DFT results

bare RuAl(110), surface Al atom (bonded to 6 Ru and 4 Al, and to Pt of the adsorbate; 0.2 Å below the adsorbate-free surface's top heavy atom; one of 2 alike) beside intact adsorbed Pt(MeCp)Me3, coverage 1.00 per nm²; PBEsol ΔSCF on r²SCAN+rVV10 geometries (remark: its lab check passed, but had no case like this; partly dissociated, with a bond stretched by over 18%; its calibration, in a metal, may not carry over; at best metastable, as a reacted form is lower); Al 2p3/2 core-level binding energy relative to EF (calibrated against one experimental peak) 71.85 eV